Computed values

formula & space group & system & method & remark & result & expt. \\
\hline
SrMnTeO$_6$ & P312, No. 149 & - & PBEsol+DMFT & - & max. long-lived d moment (PM state) 2.973 Bohr magnetons; largest instantaneous d-shell magnetic moment 3.174 Bohr magnetons & - \\
RhPdZnAl (110) surface & P4mm, No. 99 & 6.4 Å thick layer & BEEF-vdW & - & theoretical band-gap energy 0.0 eV & - \\
Fe$_2$Co$_5$Ni & I4/mmm, No. 139 & neutral Ni-on-Co antisite (Ni$_{Co}$) (next to 8 Co and 4 Fe), 32-site supercell, all Δμ = 0 relative to the elemental phases & PBEsol & - & ΔE$_f$ -0.2 eV & - \\
In$_6$P$_5$As & Pm, No. 6 & Te dopant on a P site (Te$_{P}$) (site 2 of 5), substitution level 1/10 & HSE06 & doubtful: it includes the strain energy of another functional's geometry & substitution energy E$_{sub}$ 1.0 eV & - \\
TaFe$_2$Pb$_3$O$_9$ & P-3m1, No. 164 & neutral Fe vacancy (V$_{Fe}$), 30-site supercell & PBEsol+DMFT & - & max. long-lived d moment (PM state) 4.503 Bohr magnetons; largest instantaneous d-shell magnetic moment 4.555 Bohr magnetons & - \\
Ag2Te2Se & C2/m & (010) surface, 8.2 Å film & HISS & - & theoretical band-gap energy 0.0 eV & - \\
CdHgS$_2$ (100) surface & Pna2$_1$, No. 33 & 7.2 Å thick layer & PBEsol & - & VBM depth below vacuum 5.7 eV & - \\
Rb$_2$Mn$_3$Se$_4$ & Ibam, No. 72 & neutral Mn vacancy (V$_{Mn}$) (site 2 of 2), 36-site supercell & r2SCAN & not the ground state & cell spin magnetic moment 53 Bohr magnetons; maximum site-projected spin moment 4.429 Bohr magnetons & - \\
MgNi$_2$Si$_2$ & I4/mmm, No. 139 & - & PBEsol & - & C33 216.5 GPa; C44 30.16 GPa; Hill-averaged Poisson ratio 0.401; longitudinal sound velocity v$_l$ (polycrystalline) 5.949 km s⁻¹; aggregate shear-wave velocity V$_S$ 2.421 km s⁻¹; elastic Debye temperature θ$_D$ 340.4 K & - \\
In3AlO6 & P-6m2 & P substituting for O (next to 4 In), 1 in 18 & PBEsol & - & theoretical largest energy gap near the Fermi level 0.362 eV; theoretical occupied-unoccupied gap 0.000 eV & - \\
Y$_4$PtZn$_2$Al (11-20) surface & R-3m, No. 166 & 5.0 Å thick layer & PBEsol & - & electron work function 3.2 eV & - \\
LaZr$_2$NbO$_8$ & C2, No. 5 & neutral Zr vacancy (V$_{Zr}$) (8-fold site), 24-site supercell, all Δμ = 0 relative to the elemental phases & HSE06 & doubtful: it includes the strain energy of another functional's geometry & ΔE$_f$ 14.2 eV & - \\
Ga$_5$P$_2$Sb$_3$ (100) surface & Imm2, No. 44 & 8.3 Å thick layer & HLE16 & - & electron affinity χ 4.5 eV & - \\
Ca4Mg & P-421c & (001) surface, 15.4 Å film & WC & - & electron work function 1.6 eV & - \\
Sn$_2$SSe$_3$ & R-3m, No. 166 & 2D slab, layer number N = 1 & MS-B86bl & - & VBM depth below vacuum 6.1 eV & - \\
Ba2Zn4AlSn3 & P-4m2 & - & MS-PBEl & - & theoretical band-gap energy 0.0 eV & - \\
Li$_2$PtAl (110) surface & F-43m, No. 216 & 12.7 Å thick layer & LDA & - & electron work function 4.1 eV & - \\
Pb3TeO4I2 & Amm2 & (010) surface, 11.4 Å film & PBEsol & - & electron affinity χ 4.5 eV & - \\
CaOF & C2/m, No. 12 & - & HSE06 & - & theoretical largest energy gap near the Fermi level 5.837 eV; theoretical occupied-unoccupied gap 5.837 eV & - \\
Au$_5$Ag & P4/mmm, No. 123 & neutral C at an interstitial site (C$_{i}$), silver-rich, 24 atoms/cell & r²SCAN+SOC & doubtful: it includes the strain energy of another functional's geometry & ΔE$_f$ 4.3 eV & - \\
Mo$_2$SSe$_2$Te & Cm, No. 8 & Sb dopant on a Te site (Sb$_{Te}$) (site 2 of 2), substitution level 1/4 & HSE06+D3(BJ) & - & substitution energy E$_{sub}$ 1.3 eV & - \\
SnS & P4/nmm & (001) surface, 11.8 Å film & HISS & - & VBM depth below vacuum 4.9 eV & SnS (Pnma): ionisation energy 4.71 eV (single crystal, 300 K, XPS) \\
ScV$_2$AlO$_6$ & R3, No. 146 & - & PBEsol & - & mean density of states in a window of roughly ±0.4 eV centred on E$_F$ 0.463 states/eV per atom; near-E$_F$ spin polarization 98.55 %; maximum site-projected spin moment 1.597 Bohr magnetons & - \\
Ca$_3$Mg$_2$Ga$_4$ & C2/m, No. 12 & - & HSE06 & - & theoretical band-gap energy 0.0 eV & - \\
1T-SiTe$_2$ & - & Re dopant on a Si site (Re$_{Si}$), doped with 11.1% rhenium & OFR2 & - & mean density of states in a window of roughly ±0.4 eV centred on E$_F$ 0.547 states/eV per atom & - \\
Sr$_2$CaO$_3$ & P-3m1, No. 164 & Rb dopant on a Sr site (Rb$_{Sr}$), substitution level 1/8 & r²SCAN+D4 & - & cell spin magnetic moment 1 Bohr magnetons; maximum site-projected spin moment 0.141 Bohr magnetons & - \\
Ga2BP2As & I-4m2 & - & MACE-MPA-0 (machine-learned potential) & - & mean atomic volume 18 Å3/atom & - \\
Y$_2$V$_2$O$_7$ & Fd-3m, No. 227 & Sc dopant on a vanadium site (Sc$_{V}$), substitution level 1/8 & r2SCAN & doubtful: the average over energy may be far from the value at the Fermi level itself, and can even change the other way & mean density of states in a window of roughly ±0.4 eV centred on E$_F$ 0.199 states/eV per atom & - \\
RbBrF$_2$ (11-20) surface & R-3m, No. 166 & 6.8 Å thick layer & N12 & - & VBM depth below vacuum 5.6 eV & - \\
BaMgBiF & P4/nmm, No. 129 & Fe dopant on a Mg site (Fe$_{Mg}$), substitution level 1/8 & r2SCAN & - & lattice constant a 4.657 Å; c-axis lattice parameter 9.840 Å; average of the 8 shortest interatomic distances from the doping site 3.064 Å; relative change in mean atomic volume -0.909 % & - \\
WCo$_2$Al (110) surface & P4/mmm, No. 123 & 5.7 Å thick layer & r²SCAN+rVV10 & - & theoretical band-gap energy 0.0 eV & - \\
Cd$_4$AlZn$_7$S$_{12}$ & P3m1, No. 156 & two widely spaced dopants & PBEsol & - & theoretical largest energy gap near the Fermi level 1.245 eV; theoretical occupied-unoccupied gap 0.000 eV & - \\